Q: What does DFT (PBEsol) give for the band of the antisymmetric deformation of CH3 bonded to N (the lower in wavenumber of 2 such; one mode per cell) at the reacting site after the step NMe2* → MeN=CH2* + H* (earlier: NMe2 is adsorbed alone) on bare Ru(0001) (1.0 nm² cell) (remark: such values missed their lab check in r2SCAN+rVV10; the product may have lower forms)?
A: The harmonic wavenumber is 1348 cm-1.

Task: estimate the rev-vdW-DF2 result for the band of the Mo-C stretch of C bonded to three Mo and O (one mode per cell) at the reacting site after the step CoCp(CO)2 → Co(C5H5)(CO)* + CO* on clean Mo(110) (1.1 nm² cell) (remark: such values missed their lab check in r2SCAN+rVV10; the product may have lower forms).
Answer: harmonic wavenumber 387 cm-1